DFT results

## single gas-phase pair of neutral Br and Rb atoms, lowest electronic state found, spin-unrestricted
scalar-relativistic r2SCAN results
⟨S²⟩ value at R = 0.7 Å: 2.00
⟨S²⟩ value at R = 0.8 Å: 2.00
⟨S²⟩ value at R = 0.9 Å: 2.00
⟨S²⟩ value at R = 1 Å: 2.00
⟨S²⟩ value at R = 1.1 Å: 2.00
⟨S²⟩ value at R = 1.2 Å: 2.00

## bare Ir(111) surface, reaction SiMe3(NMe2) → C5H14NSi* + H* (by C-H scission; SiMe3(NMe2) = (dimethylamino)trimethylsilane), 1.02 nm² cell, gas at 10 Pa
transition-state theory on rev-vdW-DF2//r2SCAN+rVV10 results
remark: this method missed its lab check on sticking probabilities
Arrhenius activation energy for reaction from the adsorbed state (250 °C): 0.37 eV
log10 of the surface reaction rate constant relative to the adsorbed state, k in s⁻¹, T = 250 °C: 8.1
log10 of the rate constant of the reverse reaction in s⁻¹ at 250 °C: 5.0
base-10 logarithm of the reactive sticking coefficient, 250 °C: -1.0

## Si0.5Ge0.5(100)-(2×1), with one Cl on each dimer atom, etch step (*GeCl)(*Si)2SiCl + HCl(g) → (*Si)2SiCl2 + *GeHCl (HCl breaking the Si-Ge dimer bond), at the Si that starts bonded to Cl at 2.05, Si at 2.34, Si at 2.36 and Ge at 2.47 Å, whose 2.47 Å bond breaks, 1.22 nm² cell
transition-state theory on RPBE//r2SCAN+rVV10 results
remark: r2SCAN+rVV10 missed its lab check on barriers; one random arrangement of the alloy
base-10 logarithm of the reaction rate in s⁻¹ per unoccupied site, starting from the gaseous reactant at 1 Torr and 25 °C: -34.5
base-10 logarithm of the reaction rate in s⁻¹ per unoccupied site, starting from the gaseous reactant at 1 Torr and 250 °C: -18.4
base-10 logarithm of the reaction rate in s⁻¹ per unoccupied site, starting from the gaseous reactant at 1 Torr and 600 °C: -9.7

## anatase TiO2 with 1 Lu for Ti and 1 F for O in 8 formula units, lowest arrangement found, stress-free, space group Cmm2, the ideal anatase cell's axes a ≤ b
PBEsol results
remark: not checked against measurements; includes local shifts around the defects
avg. Ti polar shift ∥ a: 0.000 angstrom
b component of the average Ti polar displacement: 0.000 angstrom
average polar displacement of Ti along c: 0.046 angstrom

## zinc-blende aluminum arsenide [F-43m], interstitial Li (Li<sub>i</sub>), in the lowest form on its migration path
PBEsol results
remark: not checked against measurements
trace of the relaxation volume tensor for q = +1, E<sub>F</sub> at the VBM: 7.0 Å3
relaxation volume (charge state +1, electron reservoir at the CBM): 3.2 Å3

## V_N near the interface of coherently strained Al<sub>0.5</sub>Ga<sub>0.5</sub>N on GaN(0001), 6.2 Å into the GaN from interface 2, the N face, (000-1), of GaN against Al0.5Ga0.5N, at a site bonded to 4 Ga
HSE06 results
remark: one site in one model; this method missed its lab check
effective Hubbard correlation energy U of the defect at charge +2: -0.09 eV
effective Hubbard correlation energy U of the defect at charge +1: 2.71 eV
effective Hubbard correlation energy U of the defect at charge 0: 0.06 eV

## iPr-dad adsorbed on Si-terminated CoSi2(111), iPr-dad: 1,4-diisopropyl-1,4-diazabutadiene
optB88-vdW//rev-vdW-DF2 results
remark: the same calculation in rev-vdW-DF2 missed its lab check
adsorption energy E<sub>ads</sub> (negative = bound): -2.55 eV
energy of formation from CH<sub>4</sub>(g), NH<sub>3</sub>(g) and H<sub>2</sub>(g): 5.63 eV

## gaseous Al(NEt2)3, name: tris(diethylamido)aluminium
r2SCAN-D4//ωB97X-D3(BJ) results
remark: not checked against measurements
adiabatic ionization energy (AIE): 6.84 eV

## dissociative (e,2e) reaction of gas-phase IrF(NH<sub>2</sub>) leading to neutral Ir(NH<sub>2</sub>) and the F⁺ ion
PBE0-D3(BJ)//ωB97X-D3(BJ) results
remark: not checked against measurements; a ground state's spin is unsure
E<sub>th</sub> (thermochemical, 0 K): 22.07 eV

## β-silicon nitride [P6<sub>3</sub>/m], Ir-for-Si substitution (IrSi)
r2SCAN with HSE06 band edges results
remark: spin-orbit coupling matters here, and is left out; less sure for a partly filled d or f shell; the host's gap may be too narrow
(0/+) charge transition level above the VBM: 1.80 eV
(0/+) charge transition level below the CBM: 3.97 eV
(-/0) charge transition level above the VBM: 2.92 eV
(-/0) charge transition level below the CBM: 2.85 eV

## bulk InAs (F-43m) in which 1.56% of the indium sites are occupied by beryllium (impurity density 2.8×10²⁰ cm⁻³), periodic array of neutral dopants, at the undoped r2SCAN+rVV10 lattice, no spin-orbit coupling
r2SCAN results
remark: not checked against measurements
Fermi level penetration into the valence band (rigid bands of the pure host, same hole density): 0.115 eV
DOS(E<sub>F</sub>) of the pristine host under equivalent rigid-band hole doping: 3.7e+21 per eV per cm³

## Al<sub>3</sub>O<sub>3</sub>N with an amorphous structure, reaction Al-N + H2O → Al-OH + H-N of one molecule with one Al-N bond, at one 1.78 Å bond picked as typical, with the attacked Al bonded to 2 O and 2 N, and the leaving N to 4 Al at angles of 94°, 110° and 116° to the bond
r2SCAN+rVV10 results
remark: a learned potential made the glass; other bonds change too; rough, as the saddle's unstable mode wasn't resolved; the attacked bond doesn't fully break; a higher saddle may lie on the way
zero-point energy (ZPE) contribution to the transition state energy, referenced to the isolated molecule and the empty glass: 0.13 eV

## anatase cell of 16 TiO<sub>2</sub> units with yttrium replacing 1 of the titanium atoms and 1 H in the interstices, lowest arrangement found, stress-free, space group Pm
PBEsol results
remark: not checked against measurements
frequency of the lowest optical mode at Γ in the 49-atom cell without LO-TO splitting: 57 cm⁻¹
highest long-wavelength optical phonon frequency (49-atom cell, no longitudinal-transverse splitting): 3434 cm⁻¹

## clean RuAl(110) slab, surface Ru atom (bonded to 6 Al and 4 Ru, and to Br of the adsorbate; 0.1 Å above the adsorbate-free surface's top heavy atom; one of 2 alike) beside adsorbed atomic Br, coverage 1.00 per nm²
RPBE ΔSCF on r2SCAN+rVV10 geometries results
remark: its lab check passed, but had no case like this; its calibration, in a metal, may not carry over
Ru 3d5/2 XPS peak position on a Fermi-referenced binding-energy scale calibrated with one measured line: 278.76 eV

## SiH<sub>2</sub>I<sub>2</sub> adsorbed on non-crystalline SiO<sub>2</sub> after drying, with strained, exposed Si atoms and 1.4 free OH per square nanometre, coverage 0.69 per nm², intact
r2SCAN+rVV10 results
remark: one small patch, and a learned potential made the glass; the surface is metastable, as it has a lower form; at best metastable, as a reacted form is lower in r2SCAN+rVV10
shortest hydrogen bond donated by surface O-H groups, H···I distance: 2.70 angstrom
largest change in I-Si bond length on adsorption: 0.040 angstrom
largest change in Si-H bond length on adsorption: -0.008 angstrom

## gas-phase reaction Hf(N(CH3)2)3Cp + HOSiH2OSiH2OH → Hf(OSiH2OSiH2OH)(N(CH3)2)3 + CpH, second reactant: a molecular model of a pair of neighbouring silanols; surface modeled: silica
ωB97X-D3(BJ) results
remark: the new group bends back onto the metal, which a surface may not allow; a species has a lower, rearranged form
d(Hf–O) of the new bond in the first product: 2.00 angstrom
Hf–O Mayer bond order in the first product (new bond): 0.89
d(H–O) of the new bond in the first product: 1.02 angstrom
H–O Mayer bond order in the first product (new bond): 0.76
charge on Hf in the first product from Hirshfeld population analysis: 0.74 e

## atomic F adsorbed on bare Si(111), with adatoms and rest atoms (2×2), coverage 0.65 per nm²
rev-vdW-DF2//r2SCAN+rVV10 results
remark: the same calculation in r2SCAN+rVV10 missed its lab check; the gap nearly closes, so it's sensitive to the cell and method
adsorption energy (negative if bound): -5.58 eV
adsorption energy E<sub>ads</sub>, with ½ E(F<sub>2</sub>) as the adsorbate reference: -4.40 eV

## gaseous WCl5(SMe), name: pentachloro(methanethiolato)tungsten
r2SCAN-D4//ωB97X-D3(BJ) results
remark: not checked against measurements
vertical IP: 9.27 eV
adiabatic ionisation energy to the rearranged cation: 8.88 eV
E(neutral) − E(anion) with both at the neutral equilibrium geometry: 3.34 eV
adiabatic electron affinity (AEA): 3.69 eV
first VDE of the corresponding monoanion: 3.72 eV

## single gas-phase pair of neutral Ti and Sn atoms, lowest electronic state found, relative to the separate atoms
scalar-relativistic ωB97M-V results
remark: not checked against measurements
potential energy of interaction with the atoms 1.2 Å apart: 72.27 eV
potential energy of interaction with the atoms 1.3 Å apart: 48.34 eV
potential energy of interaction with the atoms 1.4 Å apart: 32.38 eV
potential energy of interaction with the atoms 1.5 Å apart: 21.42 eV
potential energy of interaction with the atoms 1.6 Å apart: 14.16 eV
potential energy of interaction with the atoms 1.8 Å apart: 5.943 eV

## the gas-phase dissociative electron attachment e⁻ + AlCl2(NC4H8) → AlCl2⁻ + NC4H8, ligand: pyrrolidino
PBE0-D3(BJ)//ωB97X-D3(BJ) results
remark: not checked against measurements
E<sub>th</sub> (thermochemical, 0 K): 1.50 eV

## amorphous In-Ga-Zn-O (In:Ga:Zn = 3:1:2), O atom (of a hydroxyl; neighbours Zn at 1.94 Å (which has 4 O), In at 2.13 Å (4 O); H at 1.023 Å; 1.02 Å from the defect) at interstitial H (charge -1; as a hydroxyl; nearest metals Zn at 2.5 Å, Ga at 2.6 Å, Zn at 2.6 Å, Zn at 2.6 Å and In at 2.7 Å)
r2SCAN results
remark: such values missed their lab check; a learned potential made the glass; it may ionize in a larger cell; metals trap two of the electrons, and in HSE06 such forms are almost never as stable as charge +1; includes a lasting rearrangement of the glass
¹⁷O quadrupole coupling C_Q (eQV_zz/h): 5.47 MHz
asymmetry η<sub>Q</sub> of the quadrupole coupling tensor: 0.23

## gaseous CCl2Br, name: bromodichloromethyl radical
ωB97M-V without VV10//ωB97X-D3(BJ) results
electric dipole moment: 0.19 D

## Br/TiN(100) with 11.2 Br atoms nm⁻² adsorbed on the originally clean surface, 0.71 nm² cell
r2SCAN+rVV10 results
remark: a rebuilt layer, which a real surface needn't reach
WF: 5.82 eV
shift in work function (ΔΦ) caused by the surface modification: 3.02 eV

## amorphous indium-gallium oxide (1:1 In:Ga), O atom (bonded to 2 In and 1 Ga; to 3 In and 1 Ga without the defect; 2.19 Å from the defect) at an O vacancy (charge +2; the missing O was bonded to 2 In and 1 Ga; nearest metals In at 2.2 Å, In at 2.2 Å, Ga at 2.3 Å, Ga at 3.5 Å and Ga at 3.5 Å)
r2SCAN results
remark: such values missed their lab check; a learned potential made the glass
¹⁷O quadrupole coupling C_Q (eQV_zz/h): 5.31 MHz
asymmetry η<sub>Q</sub> of the quadrupole coupling tensor: 0.37